First-principles data

Compound & System & Method & Remark & Removal energy (at the easiest site found, with any ligands taken from the surface) [eV] \\
\hline
rearranged hydroxylated h-La₂O₃(0001) (OH-terminated) + 3.3 adsorbed HF/nm² & removal of one surface atom as H2O(g), cell area 1.20 nm² & RPBE//r²SCAN+rVV10 & not checked against measurements; a rebuilt layer, which a real surface needn't reach; an upper bound & 0.71 \\
Cl/Mo(100) with 1.3 Cl atoms nm⁻² adsorbed on the originally clean surface & removal of one surface atom as Mo(g), cell area 0.79 nm² & RPBE//r²SCAN+rVV10 & not checked against measurements; a rebuilt layer, which a real surface needn't reach; an upper bound; r2SCAN+rVV10's magnetism here may be an artefact & 5.89 \\
Si0.5Ge0.5(100), with OH on each dimer's Si and H on its Ge, on alternate sides of the row, after replacing 3.3 OH per nm² by F & removal of one surface atom as SiF(g), cell area 1.23 nm² & HSE06//r²SCAN+rVV10 & not checked against measurements; an upper bound; one random arrangement of the alloy & 5.52 \\
H-saturated Si(110) (one H bonded to each top Si atom) after 4.8 HCl per nm² have been adsorbed & removal of one surface atom as SiHCl2(g), cell area 1.25 nm² & HSE06//r²SCAN+rVV10 & not checked against measurements; a rebuilt layer, which a real surface needn't reach; an upper bound & 2.43 \\
rearranged amorphous SiO₂ surface with free OH at an adsorbed HCl coverage of 4.1 nm⁻² & removal of one surface atom as SiCl4(g), cell area 1.45 nm² & HSE06//r²SCAN+rVV10 & not checked against measurements; a rebuilt layer, which a real surface needn't reach; an upper bound; one patch of a glass that a learned potential made & 5.42 \\
initially bare Cu(110), after adsorbing 2.8 H per nm² & removal of one surface atom as Cu(g), 0.72 nm² cell & r²SCAN+rVV10 & not checked against measurements; an upper bound & 4.52 \\
hydroxylated monoclinic ZrO₂(1̄11) with 4.5×10¹⁴ bridging OH/cm², after adsorbing 4.5×10¹⁴ HCl/cm² & removal of one surface atom as ZrCl4(g), cell area 1.33 nm² & r²SCAN+rVV10 & not checked against measurements; a rebuilt layer, which a real surface needn't reach; an upper bound & 7.87 \\
O/Rh(100) with 20.9 O atoms nm⁻² adsorbed on the originally clean surface & removal of one surface atom as RhO2(g), cell area 1.15 nm² & RPBE//r²SCAN+rVV10 & not checked against measurements; a rebuilt layer, which a real surface needn't reach; an upper bound; its electronic state is in doubt; r2SCAN+rVV10's magnetism here may be an artefact; this coverage is unstable against its neighbours, or a lower structure was missed & 4.10 \\
H/Al(111) with 7.3 H atoms nm⁻² adsorbed on the originally clean surface & removal of one surface atom as AlH(g), cell area 0.83 nm² & rev-vdW-DF2//r²SCAN+rVV10 & not checked against measurements; a rebuilt layer, which a real surface needn't reach; an upper bound & 3.26 \\
4H-SiC(0001), with one H on each top Si atom, after adsorbing 1.0 HF per nm² & removal of one surface atom as SiF(g), cell area 0.98 nm² & r²SCAN+rVV10 & not checked against measurements; a rebuilt layer, which a real surface needn't reach; an upper bound; on the hexagonally stacked one of this polytype's two terraces & 9.69 \\
rearranged form of fluorinated β-Ga2O3(010), with terminal F and bridging F, after adsorbing 5.8 HF per nm² & removal of one surface atom as GaF3(g), 1.37 nm² cell & rev-vdW-DF2//r²SCAN+rVV10 & not checked against measurements; a rebuilt layer, which a real surface needn't reach; an upper bound & 2.41 \\
pristine InP(110) after adsorption of 0.7 HBr/nm² & removal of one surface atom as InBr(g), cell area 1.47 nm² & r²SCAN+rVV10 & not checked against measurements; an upper bound & 2.98 \\
surface obtained by adsorbing 10.1 HBr per nm² on the bare (111) face of bixbyite-structured In₂O₃ & removal of one surface atom as H2O(g), cell area 1.78 nm² & HSE06//r²SCAN+rVV10 & not checked against measurements; a rebuilt layer, which a real surface needn't reach; an upper bound & 0.96 \\
hydroxylated (001) surface of anatase TiO₂, carrying 4.7 terminal OH per nm², with 3.1 HF per nm² adsorbed & removal of one surface atom as H2O(g), cell area 1.28 nm² & RPBE//r²SCAN+rVV10 & not checked against measurements; an upper bound & 0.32 \\
rearranged form of bare monoclinic HfO2(001), after replacing 5.7 O per nm² by 2 Br each & removal of one surface atom as HfBr4(g), 1.05 nm² cell & HSE06//r²SCAN+rVV10 & not checked against measurements; a rebuilt layer, which a real surface needn't reach; an upper bound & 1.23 \\
hydroxylated MgO(111) surface (13.1 bridging OH per nm²) after adsorption of 2.2 HF per nm² & removal of one surface atom as H2O(g), cell area 0.92 nm² & RPBE//r²SCAN+rVV10 & not checked against measurements; a rebuilt layer, which a real surface needn't reach; an upper bound & 0.26 \\
bare buckled-dimer Ge(100), p(2×2) cell, following chlorine adsorption to 4.7 × 10¹⁴ cm⁻² & removal of one surface atom as GeCl4(g), cell area 1.28 nm² & HSE06//r²SCAN+rVV10 & not checked against measurements; an upper bound & 4.27 \\
O/Ru(0001) with 11.9 O atoms nm⁻² adsorbed on the originally clean surface & removal of one surface atom as RuO4(g), cell area 0.76 nm² & RPBE//r²SCAN+rVV10 & not checked against measurements; an upper bound & 4.91 \\
O-substituted TiN(100) (8.4 N per nm² replaced, starting from the bare surface) & removal of one surface atom as TiO2(g), cell area 0.71 nm² & RPBE//r²SCAN+rVV10 & not checked against measurements; an upper bound; r2SCAN+rVV10's magnetism here may be an artefact & 7.61 \\
initially bare Pt(111), after adsorbing 5.0 Br per nm² & removal of one surface atom as PtBr4(g), 0.80 nm² cell & r²SCAN+rVV10 & not checked against measurements; an upper bound; r2SCAN+rVV10's magnetism here may be an artefact & 7.55 \\
H/ZnO(101̄0) (wurtzite, 1.5 H nm⁻² on the clean surface) & removal of one surface atom as H2O(g), cell area 1.34 nm² & rev-vdW-DF2//r²SCAN+rVV10 & not checked against measurements; an upper bound & 0.90 \\
surface obtained by adsorbing 9.3 HF per nm² on the bare (111) face of bixbyite-structured Y₂O₃ & removal of one surface atom as YF3(g), cell area 1.94 nm² & RPBE//r²SCAN+rVV10 & not checked against measurements; a rebuilt layer, which a real surface needn't reach; an upper bound & 2.34 \\
O-adsorbed diamond(100) (θ = 15.8 O/nm², clean starting surface: 2×1, symmetric dimers) & removal of one surface atom as CO(g), cell area 1.01 nm² & rev-vdW-DF2//r²SCAN+rVV10 & not checked against measurements; a rebuilt layer, which a real surface needn't reach; an upper bound; r2SCAN+rVV10's magnetism here may be an artefact & 2.74 \\
initially bare Ni(100), after adsorbing 12.5 S per nm² & removal of one surface atom as Ni(g), 0.96 nm² cell & RPBE//r²SCAN+rVV10 & not checked against measurements; a rebuilt layer, which a real surface needn't reach; an upper bound; its electronic state is in doubt; this coverage is unstable against its neighbours, or a lower structure was missed & 4.52 \\
bare TaN(100) in the cubic structure following chlorine adsorption, 20.8 × 10¹⁴ cm⁻² Cl added & removal of one surface atom as TaCl5(g), cell area 0.77 nm² & RPBE//r²SCAN+rVV10 & not checked against measurements; a rebuilt layer, which a real surface needn't reach; an upper bound; r2SCAN+rVV10's magnetism here may be an artefact; the slab may be too thin; the starting surface has a lower form & -1.25 \\
AlN(10-10), with one NH2 on each top Al and one H on each top N, after adsorbing 6.5 HCl per nm² & removal of one surface atom as AlCl3(g), 0.93 nm² cell & RPBE//r²SCAN+rVV10 & not checked against measurements; an upper bound & 4.48 \\
hydroxylated α-Al2O3(0001), with 15.3 bridging OH per nm², after adsorbing 5.8 HF per nm² & removal of one surface atom as H2O(g), 1.37 nm² cell & HSE06//r²SCAN+rVV10 & not checked against measurements; a rebuilt layer, which a real surface needn't reach; an upper bound & 0.61 \\
monolayer MoS2, after replacing 0.7 S per nm² by 2 O each & removal of one surface atom as SO2(g), 1.40 nm² cell & RPBE//r²SCAN+rVV10 & not checked against measurements; an upper bound & 3.44 \\
rearranged, initially bare β-Si₃N₄(0001) with 4.0 N/nm² each replaced by 3 Cl & removal of one surface atom as SiCl4(g), cell area 1.50 nm² & RPBE//r²SCAN+rVV10 & not checked against measurements; a rebuilt layer, which a real surface needn't reach; an upper bound & 0.97 \\
Cl/Ir(111) with 15.7 Cl atoms nm⁻² adsorbed on the originally clean surface & removal of one surface atom as IrCl3(g), cell area 0.76 nm² & r²SCAN+rVV10 & not checked against measurements; a rebuilt layer, which a real surface needn't reach; an upper bound & 3.69 \\